Simulation summary

## a-GaZnO (Ga:Zn = 5:1), Ga atom (bonded to 4 O; 3.54 Å from the defect) at an O vacancy holding two H (charge 0; as two H on metals; the missing O was bonded to 3 Ga; nearest metals Ga at 1.7 Å, Ga at 1.9 Å, Ga at 2.3 Å, Ga at 3.3 Å and Ga at 3.4 Å)
HSE06 on r2SCAN geometries results
remark: such values missed their lab check; a learned potential made the glass
NQCC C_Q for Ga-71: 13.3 MHz

## non-crystalline In–Ga–Zn oxide with [In]:[Ga]:[Zn] = 2:3:1, Ga atom (bonded to 4 O at 1.84 to 1.87 Å), pristine structure from quench run 4
r2SCAN results
remark: such values missed their lab check; a learned potential made the glass
NQCC C_Q for Ga-71: 7.9 MHz
asymmetry parameter η of the electric field gradient tensor: 0.39